Simulation summary

Al4GaN5 (space group I-4, tetragonal) by DFT-HSE06 -> computed band gap 4.60 eV
Cl2OZn2 (space group Fddd, orthorhombic), uniaxial strain ε = +1% along [001] by DFT-HSE06 -> computed Eg^dir 3.946 eV, harmonic mean of the directional hole effective masses 1.316 m₀, E_strained − E_unstrained 0.385 meV/atom, stress along the uniaxial loading direction (positive for tension) 0.829 GPa
La2In2SeS5 (space group Cm) by B1WC -> computed Eg^dir 1.266 eV
TaCu3Al2 (space group P63/mmc) by GAM -> mean density of states in a window of roughly ±0.4 eV centred on EF 0.393 states/eV per atom
NbSSe3W (space group C2/m, monoclinic) by rev-vdW-DF2 -> formation energy per atom -0.79 eV/atom
MoSe6W2 (space group P-6m2, hexagonal), under 0.5 GPa pressure by DD-RSH-CAM -> computed band gap 1.46 eV
C2MoN4RuTa4 (space group Cm, monoclinic), ε_biax = +1% in the (001) plane by optPBE-vdW -> mean density of states in a window of roughly ±0.4 eV centred on EF 0.451 states/eV per atom, E_strained − E_unstrained 2.845 meV/atom, ⟨σ∥⟩ (tension positive) 4.066 GPa
Al2Co2NiRu (space group P3m1, trigonal), under 7.5 GPa pressure by DFT-r2SCAN -> ΔV/V -3.448 %